First-principles data

Calculations on the (001) surface of MgO (Fm-3m) (8.4 Å film) with r²SCAN yield an E_surf of 1.10 J/m². Experimentally, it has a surface energy of 1.15 J/m² (rock-salt, (001) face).

Calculations on the (11-20) surface of MgScGaO4 (R3m) (6.7 Å film) with SevenNet-0 (machine-learned potential) yield an E_surf of 1.13 J/m².

Calculations on the (100) surface of alpha-ZrSi (Pnma) (10.5 Å film) with GGA-PBE yield an E_surf of 2.32 J/m².

Calculations on the (001) surface of Al (Fm-3m) (10.0 Å film) with r2SCAN+D4 yield an E_surf of 1.20 J/m². Experimentally, Al (Fm-3m) has a mean surface energy of 1.1 J/m² (300 K, approximate).

Calculations on the (110) surface of YScN2 (P4/mmm) (7.1 Å film) with PET-MAD-S 1.6 (machine-learned potential) yield an E_surf of 1.15 J/m².

With GGA-PBE, we obtain for the (1 1 0) face of potarite (PdHg) (12.7 Å thick layer) (remark: doubtful: it includes the strain energy of another functional's geometry) an E_surf of 0.62 J/m².

With PET-OMAD-S (machine-learned potential), we obtain for ordered Ga0.75Al0.25Sb(11-20) surface (No. 156) (4.3 Å thick layer) an E_surf of 0.47 J/m².

Calculations on iridium(0 0 1) surface (17.3 Å thick layer) with WC (remark: doubtful: it includes the strain energy of another functional's geometry) yield an E_surf of 3.30 J/m².

Calculations on ordered Hf0.5Zr0.5O2(0 1 0) surface (No. 7) (10.1 Å thick layer) with MACE-MPA-0 (machine-learned potential) yield an E_surf of 1.50 J/m².

With r²SCAN, we obtain for titanium dioxide-B(0 0 1) surface (12.4 Å thick layer) an E_surf of 0.62 J/m². Experiment gives TiO2 (rutile, P42/mnm) a mean surface energy of 2.2 J/m² (surface enthalpy).

Calculations on C1 Ge5 Si2(11-20) surface (No. 156) (5.7 Å thick layer) with GGA-PBEsol yield an E_surf of 0.59 J/m².

Calculations on the (11-20) surface of MgAl (R-3m) (9.1 Å film) with DFT-LDA (remark: doubtful: it includes the strain energy of another functional's geometry) yield an E_surf of 0.84 J/m².